Computed values

transition-state theory on HSE06-D3(BJ)//r2SCAN+rVV10 (no better than guessing on published processes) predicts that the initial uptake of MoCl5 after the inhibitor acetylacetone (enol) (100 Pa; a layer with a one-molecule gap in each cell wherever it stays) on amorphous Si3N4 with 4.3 NH2 and 4.3 NH per nm² versus amorphous SiO2 with 4.1 OH per nm² (precursor at 10 Pa) (remark: r2SCAN+rVV10 missed its lab check on sticking probabilities; first steps on ideal surfaces, not a film's selectivity; one patch of a glass that a learned potential made; the slab has a lower form; this approach missed its lab check on selectivity; uptake on Si3N4 may be too high; uptake on SiO2 may be too low) has a log10 of the uptake rate ratio of Si₃N₄ to SiO₂ at 250 °C of 0.3, a log10 of the uptake rate ratio of Si₃N₄ to SiO₂ at 400 °C of 1.1 and a log10 of the uptake rate ratio of Si₃N₄ to SiO₂ at 550 °C of -5.6.